First-principles data

DFT (PBEsol) predicts that cobalt (Co) in P63/mmc (compressive loading in the [10-10] direction, uniaxial stress state) has a magnetic moment (per 2-atom cell, at 0% compressive strain) of 3.14 μB, a magnetic moment (per 2-atom cell, at 0.8% compressive strain) of 3.14 μB, a magnetic moment (per 2-atom cell, at 2% compressive strain) of 3.14 μB, a magnetic moment (per 2-atom cell, at 4% compressive strain) of 3.14 μB, a magnetic moment (per 2-atom cell, at 6% compressive strain) of 3.16 μB and a magnetic moment (per 2-atom cell, at 8% compressive strain) of 3.19 μB.